Simulation summary

- an adlayer of Cp on Si-terminated C54-TiSi2(111), 1.82 nm² cell: rev-vdW-DF2 (remark: not checked against measurements; a forced packing, past saturation) ΔEf per adsorbate at 6.6 nm^-2 vs. CH4(g) and H2(g), mean 6.93 eV
- atomic H adlayer on Si-terminated CoSi2(111), 1.12 nm² cell: r2SCAN+rVV10//rev-vdW-DF2 (remark: not checked against measurements; lies above a mixture of thinner and denser layers in rev-vdW-DF2) mean energy of formation per adsorbate from H2(g) at 8.1 per nm² -0.44 eV
- NH2/Ru(10-15), 1.35 nm² cell: optB88-vdW//rev-vdW-DF2 ΔEf per adsorbate at 13.3 nm^-2 vs. NH3(g) and H2(g), mean -0.34 eV, ΔEf per adsorbate at 14.8 nm^-2 vs. NH3(g) and H2(g), mean -0.17 eV
- an adlayer of atomic Si on Mo/Si-terminated tetragonal MoSi2(110), 1.25 nm² cell: optB88-vdW//rev-vdW-DF2 (remark: not checked against measurements) ΔEf per adsorbate at 0.8 nm^-2 vs. SiH4(g) and H2(g), mean -0.44 eV, ΔEf per adsorbate at 2.4 nm^-2 vs. SiH4(g) and H2(g), mean -0.42 eV, ΔEf per adsorbate at 11.2 nm^-2 vs. SiH4(g) and H2(g), mean -0.29 eV, ΔEf per adsorbate at 13.6 nm^-2 vs. SiH4(g) and H2(g), mean -0.28 eV
- an adlayer of C2H5 on Mo(110), 1.12 nm² cell: RPBE//rev-vdW-DF2 ΔEf per adsorbate at 6.2 nm^-2 vs. CH4(g) and H2(g), mean 1.79 eV, ΔEf per adsorbate at 8.0 nm^-2 vs. CH4(g) and H2(g), mean 2.18 eV, ΔEf per adsorbate at 8.9 nm^-2 vs. CH4(g) and H2(g), mean 2.44 eV
- an adlayer of N(CH3)2 on W(110), 1.14 nm² cell: optB88-vdW//rev-vdW-DF2 (remark: a forced packing, past saturation) average formation energy per adsorbate at a coverage of 6.1 nm⁻², relative to gas-phase CH4, NH3 and H2 1.27 eV, average formation energy per adsorbate at a coverage of 7.0 nm⁻², relative to gas-phase CH4, NH3 and H2 1.92 eV